Simulation summary

Calculations on a Cd substitutional on Zr (Cd_Zr) in monoclinic zirconia (ground-state configuration in each charge state) with DFT-HSE06 (remark: not checked against measurements) yield a transition level (2-/0) above Ev of 1.38 eV, a pressure coefficient of the (0/-2) transition level relative to the valence band maximum of 1 meV/GPa and a shift per unit pressure of the (0/-2) trap depth measured from the conduction band edge, EC − ET of -5 meV/GPa.
Calculations on a pair made of a N substitutional on O and the H interstitial (N_O–Hᵢ) in baddeleyite-type hafnium oxide (O site surrounded by 3 Hf atoms averaging 2.08 Å away, m_tot(q = +2) = 0 μB, m_tot(q = +1) = 1 μB) with HISS (remark: one charge is never the lowest (negative U); this method missed its lab check) yield a double donor level (1+/2+) above Ev of 2.53 eV and a double donor level (1+/2+) below Ec of 4.04 eV.
With DD-r²SCAN, we obtain for a N vacancy (V_N) in beta-silicon nitride (space group P6₃/m) (N site surrounded by 3 Si atoms averaging 1.73 Å away, m_tot(q = +1) = 0 μB, m_tot(q = 0) = 1 μB) a donor level (0/1+) above Ev of 3.37 eV and a donor level (0/1+) below Ec of 3.59 eV.
Calculations on a Br substitutional on O (Br_O) in alpha-alumina (spin magnetic moments of 0 and 1 μB in charge states +5 and +4, respectively) with DFT-r2SCAN (remark: it has rearranged away from the named sites; one charge is never the lowest (negative U); an unsure charge correction; this method missed its lab check) yield a transition level (4+/5+) above Ev of 0.27 eV and a transition level (4+/5+) below Ec of 6.88 eV.
Calculations on Hf on S's site in free-standing monolayer 2H-WS2 with r²SCAN+rVV10 (remark: such values missed their lab check) yield a donor level (0/1+) above Ev of 0.18 eV, a donor level (0/1+) below Ec of 1.79 eV, an ε(+1/0) − E_vac of -5.77 eV, an acceptor level (1-/0) above Ev of 2.44 eV, an acceptor level (1-/0) below Ec of -0.46 eV and an ε(0/-1) − E_vac of -3.51 eV.
Calculations on a vanadium substitutional on Y in C-type yttrium oxide (Wyckoff position 24d, coordinated by 6 O at an average distance of 2.28 Å) with r²SCAN with HSE06 band edges (remark: less sure for a partly filled d or f shell; the host's gap may be too narrow; this method missed its lab check) yield a double donor level (1+/2+) above Ev of 2.27 eV, a double donor level (1+/2+) below Ec of 3.39 eV, a donor level (0/1+) above Ev of 2.93 eV, a donor level (0/1+) below Ec of 2.72 eV, an acceptor level (1-/0) above Ev of 4.39 eV and an acceptor level (1-/0) below Ec of 1.27 eV.
With HISS, we obtain for S on Si's site next to interstitial C in diamond cubic Si (space group Fd-3m) (net spin 1 μB at charge +1 and 0 μB at charge 0) (remark: the same atoms are lower as another defect; this method missed its lab check) a donor level (0/1+) above Ev of 0.36 eV and a donor level (0/1+) below Ec of 1.06 eV.
With G0W0 from r²SCAN + r²SCAN+rVV10 relaxation energies, we obtain for a Si substitutional on S (Si_S) in 2H-molybdenum disulfide (space group P6₃/mmc) (remark: not converged with the cell's size; not checked against measurements) a double acceptor level (2-/1-) above Ev of 1.16 eV.
Calculations on the Pt interstitial (Ptᵢ) in beta-gallium oxide with DD-RSH-CAM (remark: a lower state may be missing; spin-orbit coupling matters here, and is left out; less sure for a partly filled d or f shell; the host's gap may be too wide; this method missed its lab check) yield a transition level (2+/4+) above Ev of 2.71 eV, a transition level (2+/4+) below Ec of 3.04 eV, a transition level (0/2+) above Ev of 3.64 eV and a transition level (0/2+) below Ec of 2.11 eV.
Calculations on Pd on W's site in 2H-WSe2 (space group P63/mmc) with G0W0 from r²SCAN + r²SCAN+rVV10 relaxation energies (remark: less sure for a partly filled d or f shell; not converged with the cell's size; not checked against measurements) yield a donor level (0/1+) above Ev of 0.24 eV and an acceptor level (1-/0) above Ev of 0.71 eV.
With G0W0 from r²SCAN + r²SCAN relaxation energies, we obtain for the O interstitial (Oᵢ) in boron nitride (BN) (space group F4̄3m) (remark: a lower state may be missing; the host's gap may be too narrow; not converged with the cell's size; not checked against measurements) a donor level (0/1+) above Ev of 1.87 eV.
Calculations on a vacancy of N in wurtzite GaN (space group P63mc) (in its lowest form at each charge) with DFT-r2SCAN (remark: one charge would lose its carrier to a band; not checked against measurements) yield a donor level (0/1+) above Ev of 2.47 eV, a pressure coefficient of the (+1/0) transition level relative to the valence band maximum of -5 meV/GPa and a shift per unit pressure of the (+1/0) trap depth measured from the conduction band edge, EC − ET of 41 meV/GPa.
Calculations on an Ir substitutional on Ti (Ir_Ti) in anatase titanium dioxide (space group I4₁/amd) with r²SCAN with HSE06 band edges (remark: spin-orbit coupling matters here, and is left out; less sure for a partly filled d or f shell; the host's gap is unsure) yield a transition level (3+/4+) above Ev of 0.58 eV, a transition level (3+/4+) below Ec of 3.06 eV, a triple donor level (2+/3+) above Ev of 0.91 eV, a triple donor level (2+/3+) below Ec of 2.72 eV, a double donor level (1+/2+) above Ev of 1.73 eV and a double donor level (1+/2+) below Ec of 1.90 eV.
Calculations on the Rh interstitial (Rhᵢ) in 4H-silicon carbide (ground-state configuration in each charge state) with DD-r²SCAN (remark: the spin is unsure; not checked against measurements) yield a donor level (0/1+) above Ev of 1.45 eV, a pressure coefficient of the (+1/0) transition level relative to the valence band maximum of 20 meV/GPa and a shift per unit pressure of the (+1/0) trap depth measured from the conduction band edge, EC − ET of -17 meV/GPa.
Calculations on a H substitutional on Ge (H_Ge) in zinc-blende GeSi with r²SCAN with HSE06 band edges (remark: a charge may not be stable) yield a donor level (0/1+) above Ev of 0.11 eV, a donor level (0/1+) below Ec of 0.98 eV, a double acceptor level (2-/1-) above Ev of 0.91 eV and a double acceptor level (2-/1-) below Ec of 0.19 eV.
With r²SCAN+rVV10 with HSE06 band edges, we obtain for an As substitutional on Ga (As_Ga) in gallium antimonide (GaSb) (remark: an unsure finite-size correction; spin-orbit coupling matters here, and is left out) a donor level (0/1+) above Ev of 0.43 eV and a donor level (0/1+) below Ec of 0.44 eV.
Calculations on a Zr substitutional on Si (Zr_Si) in alpha-quartz silica (spin magnetic moments of 0 and 1 μB in charge states 0 and -1, respectively) with DFT-HSE06 (remark: the same atoms are lower as another defect) yield an acceptor level (1-/0) above Ev of 7.51 eV and an acceptor level (1-/0) below Ec of 0.32 eV.
Calculations on Co on Mo's site in free-standing monolayer 2H-MoTe2 with rev-vdW-DF2 (remark: such values missed their lab check) yield an acceptor level (1-/0) above Ev of 0.80 eV, an acceptor level (1-/0) below Ec of 0.31 eV, an ε(0/-1) − E_vac of -4.28 eV, a double acceptor level (2-/1-) above Ev of 1.62 eV, a double acceptor level (2-/1-) below Ec of -0.51 eV and an ε(-1/-2) − E_vac of -3.46 eV.
Calculations on the N interstitial (Nᵢ) in rutile tin dioxide (space group P4₂/mnm) with r²SCAN with HSE06 band edges (remark: a lower state may be missing; an unsure finite-size correction; the host's gap may be too narrow) yield a triple donor level (2+/3+) above Ev of 1.03 eV and a triple donor level (2+/3+) below Ec of 1.82 eV.
With DD-RSH-CAM, we obtain for a Br substitutional on Se (Br_Se) in alpha-arsenic triselenide (4e position, CN = 2 (As), average neighbour distance 2.43 Å) (remark: this method missed its lab check) a donor level (0/1+) above Ev of 1.16 eV, a donor level (0/1+) below Ec of 1.02 eV, an acceptor level (1-/0) above Ev of 1.44 eV and an acceptor level (1-/0) below Ec of 0.75 eV.
With DFT-HSE06, we obtain for a Cl substitutional on Se (Cl_Se) in 2H-molybdenum diselenide (remark: not converged with the cell's size; a charge may not be stable; this method missed its lab check) an acceptor level (1-/0) above Ev of 1.37 eV and an acceptor level (1-/0) below Ec of 0.04 eV.
With DD-r²SCAN, we obtain for a N vacancy (V_N) in aluminum nitride (AlN) (ground-state configuration in each charge state) (remark: the spin is unsure; not checked against measurements) an acceptor level (1-/0) above Ev of 5.49 eV, a pressure coefficient of the (0/-1) transition level relative to the valence band maximum of 10 meV/GPa and a shift per unit pressure of the (0/-1) trap depth measured from the conduction band edge, EC − ET of 34 meV/GPa.
Calculations on the Mo interstitial (Moᵢ) in orthorhombic tantalum(V) nitride with r²SCAN with HSE06 band edges (remark: a lower state may be missing; less sure for a partly filled d or f shell; an unsure finite-size correction) yield a transition level (2+/4+) above Ev of 1.44 eV and a transition level (2+/4+) below Ec of 0.83 eV.
Calculations on a vacant Se site in a free-standing single puckered layer of GeSe with dielectric-dependent range-separated hybrid r²SCAN (remark: an unsure charge correction; such values missed their lab check) yield a double donor level (1+/2+) above Ev of -0.05 eV, a double donor level (1+/2+) below Ec of 2.71 eV, an ε(+2/+1) − E_vac of -5.57 eV, a double acceptor level (2-/1-) above Ev of 1.88 eV, a double acceptor level (2-/1-) below Ec of 0.77 eV and an ε(-1/-2) − E_vac of -3.63 eV.
With DFT-HSE06, we obtain for an Au substitutional on Zn (Au_Zn) in zinc selenide (ZnSe) (remark: spin-orbit coupling matters here, and is left out; a charge may not be stable; less sure for a partly filled d or f shell; the host's gap may be too narrow) a donor level (0/1+) above Ev of 0.17 eV, a donor level (0/1+) below Ec of 2.25 eV, an acceptor level (1-/0) above Ev of 0.80 eV and an acceptor level (1-/0) below Ec of 1.62 eV. Experiment gives ZnSe (F-43m) a defect level above the valence band of 550 meV (for Au, acceptor, approximate value, photoluminescence).